Computed values

compound & case & method & remark & stretching force constant between platinum and each of its 2 nearest arsenic atoms [eV/Å²] & radial force constant per pair for the 3rd to 4th shortest Pt–As distances [eV/Å²] \\
\hline
As1 Ga1 & Pt$_{\mathrm{Ga}}$ defect, q = +1 & DFT-r2SCAN & rough, as its electronic state depends on the k-points; rough, as its distortion may be an artifact of one k-point; sensitive to a small gap between the defect's levels & 7.5 & 6.7 \\